Calculated properties

Q: What does r²SCAN give for ZrTiCuAs (space group P4/nmm, No. 129)?
A: The atomic volume is 17.0 A^3/atom.

Task: estimate the r²SCAN result for ThOs<sub>3</sub>B<sub>2</sub> (space group P6/mmm, No. 191).
Answer: formation enthalpy -0.40 eV atom⁻¹

Q: What does r²SCAN give for Fe<sub>2</sub>TiS<sub>4</sub> (space group C2/m, No. 12)?
A: The atomic volume is 16.8 A^3/atom.

Task: estimate the r2SCAN+rVV10 result for KTiTe<sub>2</sub> (space group R3m, No. 160) (remark: the magnetic order is undecided).
Answer: max. atomic moment 0.89 μ_B, net magnetization 0.00 T and energy advantage of parallel spin alignment over the best alternative arrangement 0.0 meV per magnetic atom